orthorhombic Na3GaAs2 (sodium gallium arsenide) in Ibam, (010) surface
functional: DFT (r2SCAN)
specific surface energy: 0.33 J m⁻²

cubic Bi2Zn3S6 (bismuth zinc sulfide) in I-43m
functional: r2SCAN+rVV10
ρ: 4.80 g/cm^3
decomposition energy (negative if stable): 83 meV/atom
cohesion energy: 3.24 eV per atom

tetragonal Ca2As (calcium arsenide) in I4/mmm, no spin
functional: DFT (r2SCAN)
ρ: 3.14 g/cm^3
cohesion energy: 3.47 eV per atom
density of states at the Fermi level: 0.169 per eV per atom

Pb21CoV7O32(PO4)6 in R3
functional: r2SCAN+rVV10
magnetic moment: 0.00 μB per atom

tetragonal calcium orthovanadate in I4_122, (112) surface
functional: DFT (r2SCAN)
VBM depth below vacuum: 5.82 eV

trigonal MoTeSe in P-3m1
functional: DFT (r2SCAN)
r2SCAN electronic dielectric constant: 14.26

cubic W-Pd compound WPd12 in Im-3, (310) surface
functional: DFT (r2SCAN)
workfunction: 4.93 eV

monoclinic SrZn15SeS15 in Pc
functional: r2SCANh
theoretical smallest direct gap: 3.16 eV
decomposition energy (negative if stable): 31 meV/atom